* Ga<sub>2</sub>GeO<sub>5</sub> (Pnnm): r²SCAN mean Bader charge (Ga) 2.03 e, mean Bader charge (Ge) 2.50 e, mean Bader charge (O) -1.31 e